HSE run on Bi1 Mg1 O6 Ta1 (space group P42nm) finished: calculated least direct gap = 2.69 eV
HSE run on Cu1 In1 S3 Ti1 (space group Cmcm) finished: calculated least direct gap = 0.41 eV, calculated band gap with spin-orbit coupling = 0.37 eV